Calculated properties

sapphire (aluminum(III) oxide), C_O-Vac_O complex, charge +1, spin 1/2, about C1 symmetry, nucleus: Al with 5 O at 1.84 to 2.06 Å and 1 C at 2.08 Å, 2.08 Å from the atom with the most spin; r2SCAN on HSE06 geometries (remark: the isotropic part lacks core polarization); isotropic ²⁷Al hyperfine coupling a 72.8 MHz; axial ²⁷Al hyperfine coupling b (A∥ = a + 2b) 7.92 MHz